First-principles data

formula  case  method  remark  layer-resolved out-of-plane cation–anion polar shift (cation layer 2) [angstrom]  layer-resolved out-of-plane cation–anion polar shift (cation layer 3) [angstrom]  layer-resolved out-of-plane cation–anion polar shift (cation layer 4) [angstrom]  layer-resolved out-of-plane cation–anion polar shift (cation layer 5) [angstrom]  layer-resolved out-of-plane cation–anion polar shift (cation layer 6) [angstrom]  layer-resolved out-of-plane cation–anion polar shift (cation layer 7) [angstrom]
short-circuited W(110)/Hf0.5Zr0.5O2(001)/W(110) capacitor with a polar Pca2_1 film  8 cation planes thick, ordered alloy, bcc W strained to fit the film, abrupt single-domain model, polarization counted from cubic fluorite, with Ta in place of the metal of the electrode's first plane at its top interface, polarized toward the top interface, planes counted from the interface that the polarization points away from  r²SCAN+rVV10  not checked against measurements  0.27  0.28  0.28  0.29  0.29  0.29
short-circuited CoAl(110)/ZrO2(001)/CoAl(110) capacitor with a ferroelectric Pca2_1 film  8 cation planes thick, CsCl-type CoAl strained to fit the film, abrupt single-domain model, polarization counted from cubic fluorite, polarized from bottom to top, with one O moved from the film's outermost layer into the electrode at the bottom interface, one per 80 Å², neutral cell, planes counted from the interface that the polarization points away from  r²SCAN+rVV10  not checked against measurements; the electrode is strained by up to 6.5%  0.34  0.35  0.35  0.35  0.36  0.38
a shorted capacitor of polar (Pca21) Hf0.5Zr0.5O2 (001) between RuAl(110) electrodes  8 cation planes thick, ordered alloy, CsCl-type RuAl strained to fit the film, abrupt single-domain model, polarization counted from cubic fluorite, with 1/2 F added for each outermost cation at its top interface, polarized toward the top interface, planes counted from the interface that the polarization points away from  r²SCAN+rVV10  not checked against measurements  0.30  0.31  0.31  0.31  0.32  0.32